Simulation summary

compound  space group  theory  colour CIELAB (L*)  colour CIELAB (a*)  colour CIELAB (b*)  colour CIELAB (C*)
Pd$_8$LaCaB$_2$  P6/mmm  r2SCAN  77  1  1  2
FeRhAl2  I4/mmm  r2SCAN  79  -2  11  12
MoScB$_4$  P6/mmm  r2SCAN  79  0.00  0.00  0.00
inverse Heusler GaCrFe$_2$  -  r2SCAN  77  4  1  4
Bi$_2$Sc$_2$Ca$_2$P  I4/mmm  r²SCAN+rVV10  68  2  -7  8
Au2BiSb2  R-3m  r²SCAN+rVV10  82  4  -2  4
Ga$_3$Au$_3$Sr  Pmmn  r2SCAN  82  4  4  6
Al$_7$Ga$_4$Sr$_3$  C2/m  r2SCAN  83  0.00  -2  2
HfZrBi  Pnma  r2SCAN  76  -1  4  4
Ba2AgZn6Al  C2/m  r2SCAN  83  4  5  6
Al$_4$Pd$_2$RhLa  R$\bar{3}$m  r2SCAN  76  -1  9  9
AlGaIrCo  P4mm  r2SCAN  73  0.00  4  4
NiCaSiN  P4/nmm  r2SCAN  65  -1  4  4
Hf$_7$Sc  Immm  r2SCAN  80  1  2  2
CaFeO3  Imma  r²SCAN+U  58  -2  -7  7
AlPdNi$_6$  P4/mmm  r2SCAN  85  0.00  3  3